Calculated properties

[Bi(C₂H₈N₂)(OH)(H₂O)₄]²⁺(aq), distorted pentagonal bipyramidal, singlet, ligand bound by 2 amine N; ligand, in any protonation state: ethylenediamine by ωB97M-V/SMD//B3LYP-D4 with no outer waters → intrinsic atomic orbital (IAO) charge of the Bi atom 1.67 e, intrinsic atomic orbital charge on the ethylenediamine ligand 0.56 e, IAO group charge averaged over the water ligands 0.09 e, hydroxide ligand IAO charge -0.57 e, q_IAO(most positive H) 0.427 e
corundum (Al₂O₃), complex formed by substitutional Zr on the Al site and H in an interstitial position, most favourable atomic arrangement for each defect charge by DD-r²SCAN (remark: the supercell may bias an open shell's anisotropy; not checked against measurements) → P_min (q = -1, E_F at VBM), lowest principal value of the elastic dipole tensor P_ij (P > 0 for expansion) 13.6 eV, intermediate principal value of the elastic dipole tensor (positive = expansive) for charge state -1, Fermi level at the VBM 34.4 eV, elastic dipole tensor, max. principal value (q = -1, E_F at VBM, > 0 for expansion) 35.5 eV
COOH(ads) on F-precovered Rh(111) with an F areal density of 9.9 × 10^14 cm⁻², supercell area of 1.01 nm² by RPBE//rev-vdW-DF2 (remark: the same calculation in rev-vdW-DF2 missed its lab check on clean surfaces) → energy of formation from H₂O(g), CH₄(g) and H₂(g) 2.27 eV, adsorption energy difference from the bare surface (positive if weaker) 0.27 eV
N(CH₃)₃/θ-CuAl₂(101) (Al/Cu-terminated), supercell area of 1.41 nm² by optB88-vdW//rev-vdW-DF2 (remark: not checked against measurements) → integral adsorption energy per adsorbate at 0.7 nm⁻² (negative if bound) -1.10 eV, integral adsorption energy per adsorbate at 1.4 nm⁻² (negative if bound) -1.02 eV, integral adsorption energy per adsorbate at 2.1 nm⁻² (negative if bound) -0.92 eV, integral adsorption energy per adsorbate at 2.8 nm⁻² (negative if bound) -0.87 eV
ZnInGaO4 (R3m), Ce on Zn's site, ordered model, charge +2, no free-carrier scattering, 1e20 defects/cm³, 300 K, relaxation-time approximation by HSE06 (partly with r²SCAN force constants) + T-matrix and Boltzmann transport (remark: the same calculation in r2SCAN missed its lab check on dopants that give free carriers; the defect's scattering is probably a little low; the real, disordered material conducts heat much less well) → phonon frequency at 50% thermal conductivity accumulation 1.3 THz, phonon MFP at 50% thermal conductivity accumulation 130 nm
freestanding (101)-oriented HfO₂ thin film 6 cation layers thick, cut from the ferroelectric orthorhombic Pca2_1 phase, polarization along the c axis, (1×2) surface cell, 1 O²⁻ added to the positive side and 1 removed from the negative side per 73 Å² by one-shot HSE06 on r²SCAN+rVV10 orbitals and geometries (remark: not checked against measurements; the bare film is only metastable) → energy change relative to the bare film per pair of surface charges added (negative = favorable) -1.852 eV, IE shift vs. bare film (from bulk E_v, avg. of both faces) 0.14 eV
O-vacancy defect near the Hf₀.₅Zr₀.₅O₂(100) (orthorhombic)/Al₂O₃ (amorphous) interface, 4.6 Å into orthorhombic Hf₀.₅Zr₀.₅O₂ from interface 2, site bonded to 1 Hf + 2 Zr by TASK (remark: one site in one model; the same calculation in HSE06 missed its lab check) → effective correlation energy U_eff at charge state +1 0.56 eV, effective correlation energy U_eff at charge state 0 1.08 eV, effective correlation energy U_eff at charge state -1 -0.10 eV
non-crystalline Ga-Zn oxide of metal composition Ga:Zn = 5:1, O atom (bonded to 3 Ga at 1.84 to 1.97 Å), undefected host, quenched structure no. 6 by r²SCAN with semicore states (remark: such values missed their lab check; a learned potential made the glass) → C_Q(¹⁷O) 6.36 MHz
reaction Ru(CH2CHCHCH2)(PhEt)* → Ru(PhEt)* + CH2CHCHCH2* on Ru(10-11), PhEt: ethylbenzene by harmonic transition-state theory on RPBE//rev-vdW-DF2 → log10 k_b (s⁻¹ per site, unit coverages) at 300 °C 6.4
α-quartz SiO2 (P3221), As on Si's site next to Zr on Si's site, net spin 1 μB at charge 0 and 0 μB at charge -1 by HISS + one-dimensional multiphonon theory with HSE06 coupling (remark: one charge is never the lowest (negative U); such values missed their lab check badly, and real capture can be far faster) → direct NMP electron capture cross section, 300 K, charge state 0 5.1e-21 cm²
reaction Zr(cyclo[C(CH2)CHCHCHCH])(MeCp)* → Zr(MeCp)* + cyclo[C(CH2)CHCHCHCH]* on Al-terminated D023-ZrAl3(110) by r²SCAN+rVV10//rev-vdW-DF2 (remark: this method puts whole depositions too far uphill) → energy of reaction with all species adsorbed separately -0.55 eV
fluorine substituting for oxygen in amorphous In₂O₃, replacing O that was bonded to In at 2.10, 2.18, 2.21 and 2.22 Å, Fermi energy at the conduction band edge, with respect to ½F₂ and ½O₂ by HSE06 (relaxed in HSE06) (remark: a learned potential made the glass; not checked against measurements; one site in one model) → formation energy of the defect in the +1 charge state -1.53 eV
amorphous oxide with a metal composition of In:Ga:Zn = 4:1:1, O atom (bonded to 3 In and 1 Ga; 2.79 Å from the defect) at an O vacancy holding one H (charge -1; as H on metal; the missing O was bonded to 1 In and 2 Ga; nearest metals Ga at 1.6 Å, In at 1.7 Å, Ga at 2.1 Å, In at 3.5 Å and In at 3.6 Å) by LAK on r²SCAN geometries (remark: such values missed their lab check; a learned potential made the glass; it may ionize in a larger cell; metals trap two of the electrons, and in HSE06 such forms are almost never as stable as charge +1) → C_Q(¹⁷O) -1.20 MHz
anatase TiO2 with 1 Be for Ti and 1 O vacancy in 16 formula units, lowest arrangement found, stress-free, space group P1, the ideal anatase cell's axes a ≤ b by DFT (LDA) (remark: the same calculation in r2SCAN+rVV10 missed its lab check; the cell is polar, so this may be a frozen ferroelectric's response) → soft-mode share of the b-axis lattice permittivity 0.28, soft-mode fraction of the ionic dielectric constant along c 0.11
magnesium on the Al sublattice at the Σ3 (111)[1-10] symmetric tilt grain boundary in RuAl with the CsCl structure, solute coverage of 6.49 nm⁻² by DFT-r2SCAN → minimum Mg-Ru distance 2.70 Å, minimum Mg-Al distance 3.14 Å, net atomic charge of the Mg solute from Bader analysis 1.59 e, Δδ_n (normal expansion, relative to clean GB) 0.09 Å
SnF₄ (001) surface, ligand transfer F* + Sn(acac)2 → acac* + SnF(acac), which hands acac to a top Sn atom (originally bonded to 6 F), 1.65 nm² supercell by r²SCAN+rVV10 (remark: the saddle covers only a later part of the step) → transition-state Bader charge of the reacting F atom -0.77 e